DFT results

At the GFN1-xTB (tight binding) level, Ga4AsP3 [P-43m, No. 215] shows a volume of 23 Å³/atom.
At the GGA-PBE level, zinc-blende SnC [F-43m, No. 216] shows a lattice constant a of 5.087 Å, a density of 6.594 g/cm³, a mean distance to the nearest neighbour of 2.203 Å and a mean distance from Sn to its 4 nearest neighbours of 2.203 Å.